Simulation summary

Within r²SCAN, trigonal KAgSeO4 in P31c, No. 159 is found to have a mean K Bader volume of 21.2 Å³, a mean Ag Bader volume of 22.7 Å³, a mean Se Bader volume of 8.5 Å³ and a mean O Bader volume of 17.0 Å³.

cubic Mg2OsH6 in Fm-3m, No. 225 was studied in r²SCAN, where its mean Mg Bader volume equals 5.6 Å³, its mean Os Bader volume equals 20.3 Å³ and its mean H Bader volume equals 7.0 Å³.

orthorhombic Ni8AlGe2 in Immm, No. 71 was studied in r²SCAN, where its mean Ni Bader volume equals 12.0 Å³, its mean Al Bader volume equals 5.2 Å³ and its mean Ge Bader volume equals 12.7 Å³.

Within r²SCAN, orthorhombic YSc3Zn2 in Pmc2_1, No. 26 is found to have a mean Y Bader volume of 18.6 Å³, a mean Sc Bader volume of 14.6 Å³ and a mean Zn Bader volume of 34.6 Å³.

trigonal KMnCrCl6 in P-31c, No. 163 was studied in r2SCAN+U+rVV10, where its mean K Bader volume equals 21.6 Å³, its mean Mn Bader volume equals 11.3 Å³, its mean Cr Bader volume equals 9.1 Å³ and its mean Cl Bader volume equals 31.2 Å³.

Sc3PtAl3Sn2 in P-62m was studied in r²SCAN, where its mean Sc Bader volume equals 12.2 Å³, its mean Pt Bader volume equals 36.7 Å³, its mean Al Bader volume equals 10.6 Å³ and its mean Sn Bader volume equals 35.5 Å³.

Within r²SCAN, hexagonal Hf3B2Bi in P6_3/mmc, No. 194 is found to have a mean Hf Bader volume of 13.9 Å³, a mean B Bader volume of 16.6 Å³ and a mean Bi Bader volume of 30.5 Å³.

Within r²SCAN, trigonal CaAl2Si2 in P-3m1, No. 164 is found to have a mean Ca Bader volume of 14.3 Å³, a mean Al Bader volume of 8.3 Å³ and a mean Si Bader volume of 37.2 Å³.

rhombohedral ScHf2NbCo8 in R3m, No. 160 was studied in r²SCAN, where its mean Sc Bader volume equals 10.1 Å³, its mean Hf Bader volume equals 13.6 Å³, its mean Nb Bader volume equals 14.9 Å³ and its mean Co Bader volume equals 13.6 Å³.

rhombohedral Zr3Fe8Cu in R3m, No. 160 was studied in r²SCAN, where its mean Zr Bader volume equals 14.1 Å³, its mean Fe Bader volume equals 14.2 Å³ and its mean Cu Bader volume equals 14.9 Å³.

Within r2SCAN+rVV10, monoclinic NiPt3Te8 in C2/m, No. 12 is found to have a mean Ni Bader volume of 13.0 Å³, a mean Pt Bader volume of 20.9 Å³ and a mean Te Bader volume of 27.1 Å³.

Within r2SCAN+rVV10, trigonal Hg3SnO2F6 in P-3m1, No. 164 is found to have a mean Hg Bader volume of 21.4 Å³, a mean Sn Bader volume of 9.3 Å³, a mean O Bader volume of 15.0 Å³ and a mean F Bader volume of 15.9 Å³.